Computed values

LAK predicts that Tl$_3$AsSe$_4$ (I-43m) has a calculated energy band gap of 1.23 eV.
DFT (LDA) gives Sc$_4$InAl$_2$N$_7$ (Cm) (remark: doubtful: it includes the strain energy of another functional's geometry) an E$_f$ of -1.66 eV per atom.
AM05 gives the Mg$_2$Sc(10-10) surface (P6$_3$/mmc) (5.5 Å film) a calculated energy band gap of 0.00 eV.
SevenNet-0 (machine-learned potential) gives L11 NiCu (R-3m) a volume per atom of 11.2 Å³/atom.